formula, functional, remark, result
"one Ti atom on free-standing pristine monolayer 1H-MoS2, at 4% biaxial tension", rev-vdW-DF2 on r2SCAN+rVV10 geometries, the same calculation in r2SCAN+rVV10 missed its lab check; may not be converged, "Eb at the lowest-energy site, relative to the free atom (positive = bound) 2.91 eV; ΔETS for atom permeation, referenced to the gas-phase atom -2.32 eV"
"one K atom on free-standing monolayer 1T-TiS2 with two S vacancies, one in each face and as close as they can be", r2SCAN+rVV10, this method missed its lab check; the empty opening is metastable; a site away from the opening is lower, "Eb at the lowest-energy site, relative to the free atom (positive = bound) 3.09 eV; ΔE at the most stable site vs. bulk K -2.17 eV; energy at the most stable site relative to an adatom on the pristine sheet 0.36 eV"